Computed values

Formula & Symmetry & Functional & Optical transition energy (median) [eV] \\
\hline
silicon diselenide & P$\bar{3}$m1 & rev-vdW-DF2 & 4.547 \\